According to HSE06, CuAgB$_{2}$S$_{4}$ (I$\bar{4}$, #82) (remark: without LO-TO splitting) has a highest Γ-point phonon frequency of 678 cm⁻¹.

According to r2SCAN, Y2Ru3Pt (R-3m) has a bulk elastic modulus of 179 GPa.

At the PBEsol level, BaAg$_{3}$Ge (I4mm, #107) (remark: without LO-TO splitting) shows a highest Γ-point phonon frequency of 194 cm⁻¹.

At the r2SCAN level, Al3BP4 (R3m) shows a heat of formation of -0.47 eV atom⁻¹.

According to PET-MAD-S 1.6 (machine-learned potential), SrPt$_{4}$Ag (F$\bar{4}$3m, #216) has a mean atomic volume of 18.5 Å3/atom.

At the LDA level, Mg3NCl2I (Pm) shows a mean atomic volume of 22.7 Å3/atom.

At the LDA level, germanium disulfide (GeS$_{2}$) (I$\bar{4}$2d, #122) (+1.5% (001) biaxial strain) (remark: doubtful: it relaxed to a cell whose proportions differ from the given one's by over 8%; without LO-TO splitting) shows a highest Γ-point phonon frequency of 404 cm⁻¹.

At the rev-vdW-DF2 level, B2 ruthenium aluminide (Pm$\bar{3}$m, #221) (uniaxial strain ε = -3% along [111]) shows a DOS within ~0.2 eV of E$_{F}$ of 0.774 states/eV per atom, a ⟨v$_{F}$⟩ of 5.653 10⁵ m/s, a ΔE vs. the undeformed cell of 13.28 meV atom⁻¹ and an applied uniaxial stress (σ > 0 for tension) of -10.97 GPa.